- Ga₂ZnIr₂NiZr₃ (space group Amm2, no. 38): r2SCAN Zr 4d electron count per atom (filled states) 3.1, DOS-weighted average of E − EF over occupied Zr 4d states -2.65 eV, Ni 3d electron count per atom (filled states) 8.9, DOS-weighted average of E − EF over occupied Ni 3d states -1.93 eV, Ir 5d electron count per atom (filled states) 8.0, DOS-weighted average of E − EF over occupied Ir 5d states -3.18 eV
- Co₂TaMg (space group P4/mmm, no. 123): r2SCAN Ta 5d electron count per atom (filled states) 4.2, DOS-weighted average of E − EF over occupied Ta 5d states -2.98 eV, Co 3d electron count per atom (filled states) 7.9, DOS-weighted average of E − EF over occupied Co 3d states -2.19 eV
- CrAg₆F₁₂ (space group R-3, no. 148): r2SCAN Ag 4d electron count per atom (filled states) 9.6, DOS-weighted average of E − EF over occupied Ag 4d states -1.89 eV, Cr 3d electron count per atom (filled states) 3.8, DOS-weighted average of E − EF over occupied Cr 3d states -2.67 eV, F 2p electron count per atom (filled states) 5.6, DOS-weighted average of E − EF over occupied F 2p states -4.31 eV
- La₂HTe₂F (space group P-6m2, no. 187): r2SCAN Te 5s electron count per atom (filled states) 1.7, Te 5s-band center vs. VBM (occupied states) -9.83 eV, Te 5p electron count per atom (filled states) 4.5, Te 5p-band center vs. VBM (occupied states) -1.32 eV, F 2p electron count per atom (filled states) 5.5, F 2p-band center vs. VBM (occupied states) -5.60 eV
- La3GaAl3 (space group C2/m): r2SCAN La 5d electron count per atom (filled states) 2.2, DOS-weighted average of E − EF over occupied La 5d states -1.51 eV, La 4f electron count per atom (filled states) 0.1, DOS-weighted average of E − EF over occupied La 4f states -1.11 eV, Ga 4s electron count per atom (filled states) 1.1, DOS-weighted average of E − EF over occupied Ga 4s states -6.63 eV
- Cu₂GeTeSe₂ (space group Imm2, no. 44): r2SCAN Cu 3d electron count per atom (filled states) 9.8, DOS-weighted average of E − EF over occupied Cu 3d states -2.41 eV, Ge 4s electron count per atom (filled states) 1.4, DOS-weighted average of E − EF over occupied Ge 4s states -10.02 eV, Ge 4p electron count per atom (filled states) 2.3, Te 5s electron count per atom (filled states) 1.8
- FeTi3Sb2(PO4)6 (space group R3): r2SCAN+U Sb 5p electron count per atom (filled states) 1.3, Sb 5p-band center vs. VBM (occupied states) -6.32 eV, P 3p electron count per atom (filled states) 1.0, P 3p-band center vs. VBM (occupied states) -7.50 eV, O 2p electron count per atom (filled states) 4.9, O 2p-band center vs. VBM (occupied states) -5.36 eV
- GaPtV (space group P2₁/m, no. 11): r2SCAN Ga 4p electron count per atom (filled states) 2.3, DOS-weighted average of E − EF over occupied Ga 4p states -3.93 eV
- GaPd₃La (space group Imma, no. 74): r2SCAN La 5d electron count per atom (filled states) 1.8, DOS-weighted average of E − EF over occupied La 5d states -2.82 eV, La 4f electron count per atom (filled states) 0.2, DOS-weighted average of E − EF over occupied La 4f states -2.27 eV, Pd 4d electron count per atom (filled states) 9.3, DOS-weighted average of E − EF over occupied Pd 4d states -3.29 eV
- Co₂YSb₂ (space group I4/mmm, no. 139): r2SCAN Y 4d electron count per atom (filled states) 2.2, DOS-weighted average of E − EF over occupied Y 4d states -2.65 eV, Co 3d electron count per atom (filled states) 8.1, DOS-weighted average of E − EF over occupied Co 3d states -1.86 eV, Sb 5s electron count per atom (filled states) 1.5, DOS-weighted average of E − EF over occupied Sb 5s states -10.69 eV
- Y₆As₅Te (space group C2/m, no. 12): r2SCAN+rVV10 Y 4d electron count per atom (filled states) 2.0, As 4s electron count per atom (filled states) 1.5, DOS-weighted average of E − EF over occupied As 4s states -11.00 eV, As 4p electron count per atom (filled states) 4.0, DOS-weighted average of E − EF over occupied As 4p states -2.91 eV, Te 5s electron count per atom (filled states) 1.6
- C₁₁H₁₂Cl₂N₂OS (space group P-1, no. 2): r2SCAN+rVV10 N 2p electron count per atom (filled states) 3.7, N 2p-band center vs. VBM (occupied states) -6.22 eV, S 3p electron count per atom (filled states) 4.4, S 3p-band center vs. VBM (occupied states) -1.25 eV, Cl 3p electron count per atom (filled states) 5.0, Cl 3p-band center vs. VBM (occupied states) -3.44 eV
- BiCa₂O₄ (space group Fd-3m, no. 227): r2SCAN Bi 6s electron count per atom (filled states) 1.4, Bi 6s-band center vs. VBM (occupied states) -8.70 eV, Bi 6p electron count per atom (filled states) 1.3, Bi 6p-band center vs. VBM (occupied states) -4.02 eV, O 2p electron count per atom (filled states) 5.2, O 2p-band center vs. VBM (occupied states) -2.48 eV
- NpRaS₃ (space group Pnma, no. 62): r2SCAN+rVV10 Np 6d electron count per atom (filled states) 2.4, Np 5f electron count per atom (filled states) 3.9, Np 5f-band center vs. VBM (occupied states) -0.96 eV, S 3p electron count per atom (filled states) 4.7, S 3p-band center vs. VBM (occupied states) -2.20 eV
- ordered LaTe₀.₂S₀.₈ (space group Immm, no. 71): r2SCAN+rVV10 La 5d electron count per atom (filled states) 2.1, La 4f electron count per atom (filled states) 0.2, DOS-weighted average of E − EF over occupied La 4f states -2.31 eV, Te 5s electron count per atom (filled states) 1.5, DOS-weighted average of E − EF over occupied Te 5s states -12.25 eV, Te 5p electron count per atom (filled states) 4.2
- AlInCu₂Ni₂Ti₂ (space group P-4m2, no. 115): r2SCAN Ti 3d electron count per atom (filled states) 3.0, DOS-weighted average of E − EF over occupied Ti 3d states -2.07 eV, Ni 3d electron count per atom (filled states) 8.9, DOS-weighted average of E − EF over occupied Ni 3d states -2.07 eV, Cu 3d electron count per atom (filled states) 9.7, DOS-weighted average of E − EF over occupied Cu 3d states -3.63 eV
- Pr2MgNi2 (space group P4/mbm): r2SCAN Pr 5d electron count per atom (filled states) 2.6, DOS-weighted average of E − EF over occupied Pr 5d states -1.92 eV, Ni 3d electron count per atom (filled states) 8.9, DOS-weighted average of E − EF over occupied Ni 3d states -1.66 eV
- PbTlBa₂ (space group P2₁/m, no. 11): r2SCAN Pb 6s electron count per atom (filled states) 1.7, Pb 6s-band center vs. VBM (occupied states) -7.95 eV, Pb 6p electron count per atom (filled states) 3.6, Pb 6p-band center vs. VBM (occupied states) -1.01 eV
- PbBiO₅N (space group Cm, no. 8): r2SCAN+rVV10 Pb 6s electron count per atom (filled states) 1.8, Pb 6s-band center vs. VBM (occupied states) -5.36 eV, Pb 6p electron count per atom (filled states) 1.0, Pb 6p-band center vs. VBM (occupied states) -3.03 eV, Bi 6s electron count per atom (filled states) 1.7, Bi 6s-band center vs. VBM (occupied states) -8.41 eV
- AmRbO₂ (space group P6₃/mmc, no. 194): r2SCAN O 2p electron count per atom (filled states) 4.9, DOS-weighted average of E − EF over occupied O 2p states -4.10 eV
- NaBaAlS3 (space group Pnma): r2SCAN Ba 5p electron count per atom (filled states) 6.0, Ba 5p-band center vs. VBM (occupied states) -12.03 eV, Al 3p electron count per atom (filled states) 1.7, S 3p electron count per atom (filled states) 5.1, S 3p-band center vs. VBM (occupied states) -1.76 eV
- Ga₂InPd₈ (space group Immm, no. 71): r2SCAN Ga 4s electron count per atom (filled states) 1.2, DOS-weighted average of E − EF over occupied Ga 4s states -6.93 eV, Ga 4p electron count per atom (filled states) 2.0, DOS-weighted average of E − EF over occupied Ga 4p states -3.62 eV
- ScSbO₄ (space group Cmmm, no. 65): r2SCAN Sc 3d electron count per atom (filled states) 1.1, Sc 3d-band center vs. VBM (occupied states) -2.84 eV, Sb 5s electron count per atom (filled states) 0.7, Sb 5s-band center vs. VBM (occupied states) -8.13 eV, Sb 5p electron count per atom (filled states) 1.1, Sb 5p-band center vs. VBM (occupied states) -4.80 eV
- ScHf2ZrAs4 (space group P2/m): r2SCAN Sc 3d electron count per atom (filled states) 1.9, DOS-weighted average of E − EF over occupied Sc 3d states -3.22 eV, Hf 5d electron count per atom (filled states) 3.0, Zr 4d electron count per atom (filled states) 3.1, DOS-weighted average of E − EF over occupied Zr 4d states -3.39 eV, As 4s electron count per atom (filled states) 1.5